Computed values

Task: estimate the MACE-MPA-0 (machine-learned potential) result for a (001) slab of rocksalt caesium bromide (space group Fm$\bar{3}$m) (7.2 Å film).
Answer: surface energy σ 0.1 J/m^2

Task: estimate the DFT (PBEsol) result for a (110) slab of tetragonal Pb$_2$TeS (space group P4/mmm) (9.4 Å film).
Answer: surface energy σ 0.2 J/m^2

Q: What does DFT (PBE) give for a (010) slab of monoclinic Ni$_3$Te$_2$ (space group P2$_1$/m) (3.8 Å film)?
A: The surface energy σ is 0.7 J/m^2.

Q: What does MACE-MPA-0 (machine-learned potential) give for a (10$\bar{1}$0) slab of hexagonal close-packed technetium (11.8 Å film)?
A: The surface energy σ is 2.7 J/m^2.

Q: What does DFT (PBE) give for the (100) surface of CsNa2BO3 (space group Pmmn) (8.8 Å film)?
A: The surface energy σ is 0.6 J/m^2.

Task: estimate the DFT (PBE) result for a (11$\bar{2}$0) slab of hexagonal titanium monoaluminide (TiAl) (space group P$\bar{6}$m2) (5.7 Å film) (remark: doubtful: it includes the strain energy of another functional's geometry).
Answer: surface energy σ 1.5 J/m^2

Task: estimate the DFT (PBE) result for a (11$\bar{2}$0) slab of rhombohedral PbMg (space group R$\bar{3}$m) (5.3 Å film).
Answer: surface energy σ 0.4 J/m^2

Task: estimate the PBE+D3 result for a (10$\bar{1}$0) slab of trigonal Sn$_2$CuAu (space group P$\bar{3}$m1) (3.7 Å film) (remark: doubtful: it includes the strain energy of another functional's geometry).
Answer: surface energy σ 0.9 J/m^2

Task: estimate the DFT (PBEsol) result for the (110) surface of rock-salt TiN (space group Fm-3m) (8.9 Å film).
Answer: surface energy σ 3.0 J/m^2

Q: What does MACE-MPA-0 (machine-learned potential) give for the (110) surface of RhPt (space group P4/mmm) (9.6 Å film)?
A: The surface energy σ is 2.1 J/m^2.

Task: estimate the r2SCAN meta-GGA result for a (010) slab of orthorhombic ReThB$_4$ (space group Cmmm) (4.8 Å film).
Answer: surface energy σ 2.5 J/m^2

Task: estimate the WC result for a (110) slab of rocksalt strontium monotelluride (7.1 Å film).
Answer: surface energy σ 0.8 J/m^2

Task: estimate the PET-MAD-S 1.6 (machine-learned potential) result for a (11$\bar{2}$0) slab of trigonal SnHgNP (space group P3m1) (5.9 Å film).
Answer: surface energy σ 0.5 J/m^2

Task: estimate the DFT (PBEsol) result for a (010) slab of orthorhombic caesium telluride (Cs$_2$Te) (space group Pnma) (8.6 Å film).
Answer: surface energy σ 0.2 J/m^2

Task: estimate the r2SCAN meta-GGA result for a (110) slab of sinoite (disilicon dinitride oxide) (9.4 Å film).
Answer: surface energy σ 2.0 J/m^2

Task: estimate the DFT (PBE) result for a (10$\bar{1}$0) slab of wurtzite aluminium phosphide (13.4 Å film) (remark: doubtful: it includes the strain energy of another functional's geometry).
Answer: surface energy σ 0.8 J/m^2

Task: estimate the r2SCAN meta-GGA result for the (010) surface of GeSiO4 (space group Cmmm) (12.4 Å film) (remark: doubtful: it includes the strain energy of another functional's geometry).
Answer: surface energy σ 1.3 J/m^2

Task: estimate the DFT (PBE) result for a (010) slab of orthorhombic AgW$_3$ (space group Cmmm) (8.8 Å film) (remark: doubtful: it includes the strain energy of another functional's geometry).
Answer: surface energy σ 2.3 J/m^2

Q: What does DFT (PBE) give for a (100) slab of tetragonal In$_3$PSb$_2$ (space group I$\bar{4}$m2) (4.5 Å film)?
A: The surface energy σ is 0.3 J/m^2.

Q: What does PET-MAD-S 1.6 (machine-learned potential) give for a (001) slab of orthorhombic molybdenum digermanide (MoGe$_2$) (space group Pnma) (17.1 Å film)?
A: The surface energy σ is 2.5 J/m^2.

Task: estimate the DFT-LDA result for the (110) surface of Mn2ZnAl (space group P4/mmm) (3.8 Å film) (remark: doubtful: it includes the strain energy of another functional's geometry).
Answer: surface energy σ 2.5 J/m^2

Q: What does DFT (PBEsol) give for the (11-20) surface of CoNiSi4 (space group R-3m) (3.8 Å film)?
A: The surface energy σ is 1.7 J/m^2.

Q: What does MACE-MPA-0 (machine-learned potential) give for a (11$\bar{2}$0) slab of trigonal Tl$_2$CO (space group P3m1) (5.8 Å film)?
A: The surface energy σ is 0.6 J/m^2.

Task: estimate the r²SCAN+D3(BJ) result for a (010) slab of α-elemental gallium (19.1 Å film) (remark: doubtful: it includes the strain energy of another functional's geometry).
Answer: surface energy σ 1.4 J/m^2
When Ga (Cmce) is measured, the mean surface energy is 0.77 J/m² (293 K).